Calculated properties

| Compound | Space group | Method | Formation enthalpy [eV/atom] |
|---|---|---|---|
| orthorhombic InAu2Sb3 | Imm2, #44 | PBE | -0.02 |